{"compound": "gamma-tin(II) fluoride", "method": "r2SCAN shifted to the HSE06 gap", "index of refraction at 589 nm for light polarized perpendicular to the c-axis": 1.85, "refractive index n in the crystallographic c direction at λ = 589 nm": 1.88}
{"compound": "C10H10LiNO3", "space_group": "C2", "method": "r2SCAN+rVV10 shifted to the HSE06 gap", "principal index of refraction at λ = 589 nm with vibration direction 31° from c": 1.70, "index of refraction for b-polarized light (589 nm)": 1.95, "index of refraction at 54° to the a-axis for a wavelength of 589 nm": 2.02}